Computed values

Task: estimate the r2SCAN result for VWRh₆B₂ (Fm-3m).
Answer: net magnetization 0.31 μB per atom

Q: What does r2SCAN+rVV10 give for CsBa₂Br₅ (I4/mcm)?
A: The net magnetization is 0.00 μB per atom.

Task: estimate the PBE result for DyAu₆In (Pmmn) (remark: 4f moments left out).
Answer: net magnetization 0.00 μB per atom

Task: estimate the r2SCAN+rVV10 result for FeVO₃ (Pnma).
Answer: net magnetization 0.60 μB per atom
When FeVO3 (phase not stated) is measured, the saturation moment per atom is 0.03 μB (4.2 K, at 11 kG, weak net moment, vibrating coil magnetometer).

Task: estimate the HSE06 result for Li₃AlF₆ (R3).
Answer: net magnetization 0.00 μB per atom

Task: estimate the r2SCAN+U result for Sr₂NiF₇ (C2/m).
Answer: net magnetization 0.00 μB per atom

Q: What does r2SCAN+rVV10 give for CsCo₂S₂ (I4/mmm) (remark: the magnetic order is undecided)?
A: The net magnetization is 0.00 μB per atom.

Q: What does r2SCAN give for Cr₃AsN (I4/mcm)?
A: The net magnetization is 0.21 μB per atom.